β-gallia, oxygen-site phosphorus, 3-coordinate O site, mean O–Ga bond length 1.91 Å, spin-only moments 0 μB (charge +3) and 1 μB (charge +2), charge +3 in a higher-lying local minimum
functional: HISS
remark: it has rearranged away from the named sites; one charge is never the lowest (negative U); other motions may carry the capture; one vibration describes it poorly; the host also self-traps holes; from an extrapolated curve; such barriers missed their lab check, and real ones can be far lower
Marcus barrier height for hole trapping at the defect with charge +2: 0.10 eV

added sulfur atom in amorphous WN, averaged over cells, most stable site half occupied in equilibrium with ideal triplet S2 gas
functional: PBEsol on rescaled r²SCAN geometries
remark: not checked against measurements; the glass itself settled at a site, which makes this unsure; a most stable site has a host atom moved to another place, and a lower one may have been missed; a learned potential made the glass
log₁₀(P_gas/1 bar) at T = 25 °C: -32.5
log₁₀(P_gas/1 bar) at T = 100 °C: -23.9
log₁₀(P_gas/1 bar) at T = 400 °C: -8.9

aqueous cleavage of the Si-O bond of Si-OH at a bridgehead of the cage Si(OSiH2O)3SiH (a cluster model of SiO2) by OH⁻, 3 extra explicit H2O, [etchant] = 1 M, associative pathway
functional: LC-ωPBE-D3(BJ)/SMD//B3LYP-D4
remark: this method missed its lab check; the change with temperature is unreliable
log10 of the per-bond transition state theory rate in s⁻¹ at 80 °C in 1 M etchant: 2.4

the product complex of the gas-phase protolysis Co(CH2CHCH2)(CO)3 + HN(CH3)2 → Co(N(CH3)2)(CO)3 + CH3CHCH2, singlet
functional: PBE0-D3(BJ)//ωB97X-D3(BJ) (ωB97X-V for some structures)
remark: not checked against measurements
ΔH(298 K) relative to separated reactants: 55.1 kJ/mol

reaction CO* → C* + O* on Al/Cu-terminated θ-CuAl2(101)
functional: harmonic transition-state theory on rev-vdW-DF2
remark: this method missed its lab check on barriers
base-10 logarithm of the forward reaction rate constant in s⁻¹ at 200 °C: 6.7
base-10 logarithm of the forward reaction rate constant in s⁻¹ at 300 °C: 7.7
base-10 logarithm of the forward reaction rate constant in s⁻¹ at 400 °C: 8.4
log10 of the reactive sticking probability at 300 °C: -2.9

rhodium monosilicide in Pnma, #62, solute Co atoms, rich limits from the elemental reference phases or the onset of spontaneous vacancy formation, neglecting secondary compound phases
functional: DFT-r2SCAN
remark: not checked against measurements
equilibrium interstitial diffusion activation energy Q in the Rh-rich limit, measured from its lowest-energy site: 2.28 eV
equilibrium interstitial diffusion activation energy Q in the Si-rich limit, measured from its lowest-energy site: 3.97 eV

clean W(110), Al atom (bonded to 2 C and Cl, and to 3 W of the surface) of intact adsorbed AlMe2Cl, surface coverage 0.88 nm⁻²
functional: r²SCAN+rVV10
remark: at best metastable, as a reacted form is lower
shortest Al–C bond length: 1.96 Å
largest bonded Al–C distance: 2.04 Å
Al–Cl bond length: 2.33 Å
length of the shortest bond from aluminum to surface tungsten: 2.74 Å
Al-W bond length to surface (max): 2.97 Å
Δz above the uppermost heavy atom of the adsorbate-free surface: 2.3 Å

Mo(110), with half a layer of O in threefold hollows (2×1), O atom (in C9H21O3Ti; bonded to C and Ti; one of 2 alike) of reacted Ti(OiPr)4 (split into C9H21O3Ti (on Mo and O) and C3H7O (on Mo)), coverage 0.55 per nm²
functional: RPBE ΔSCF on r²SCAN+rVV10 geometries
remark: not checked against measurements; other products may be lower
core-level O 1s binding-energy shift (relative to O bonded to C and Ti in gaseous Ti(OiPr)4, after adding the adsorbate-free surface's work function): -0.36 eV

complexation reaction [Ag(C2H3O2)(H2O)2] + C2H3O2⁻ → [Ag(C2H3O2)2(H2O)]⁻ + H2O in water, ligand, in any protonation state: acetate
functional: PBE0-D3(BJ)/SMD//B3LYP-D4 with 12 explicit outer waters
remark: the same calculation in ωB97M-V/SMD missed its lab check; the method's mean absolute error on like measurements is 3.3 log units
log stability constant (log₁₀ K) at 25 °C: -0.4

extra hydrogen atom in an interstitial position near the boundary between Al2O3 (amorphous) and MoS2 (monolayer), 2.4 Å into the amorphous Al2O3 from interface 1, bonded to 1 O at charge +1, bonded to 1 H at charge -1, Fermi level at the VBM of monolayer MoS2, against H2 molecules
functional: HSE06+D3(BJ)
remark: one site in one model; the defect moves or rebonds away from this site; not checked against measurements
ΔEf, charge state -1: 3.37 eV

cubic yttrium(III) oxide, yttrium-site vanadium, Y sublattice position coordinated by 6 O atoms, mean separation 2.28 Å, total spin magnetization 1 μB (charge state +1), 2 μB (charge state 0)
functional: DD-r²SCAN
remark: such values missed their lab check
relaxation energy in charge state +1, from the equilibrium geometry of charge state 0: 1.25 eV
Huang–Rhys factor S for relaxation in charge state +1 from the geometry of charge state 0: 20
effective harmonic phonon energy of the q = +1 potential energy curve in the +1/0 configuration coordinate diagram: 58 meV
relaxation energy in charge state 0, from the equilibrium geometry of charge state +1: 1.31 eV
Huang–Rhys factor S for relaxation in charge state 0 from the geometry of charge state +1: 24
effective harmonic phonon energy of the q = 0 potential energy curve in the +1/0 configuration coordinate diagram: 52 meV

an O vacancy near the interface of amorphous ZrO2 on amorphous SiO2, 0.6 Å into the amorphous ZrO2 from interface 2, at a site bonded to 1 Si + 2 Zr
functional: DFT-HSE06
remark: one site in one model; one charge is only metastable; the defect moves or rebonds away from this site; a nearby site is lower; a lower state of another sort isn't counted; a lower structure may be missing; this method missed its lab check
Et − Ev (+2/+1), a-ZrO2: 6.16 eV
(+2/+1) charge transition level below the CBM of amorphous ZrO2: -1.10 eV
Et − Ev (+2/+1), a-SiO2: 6.63 eV
(+2/+1) charge transition level below the CBM of amorphous SiO2: 0.84 eV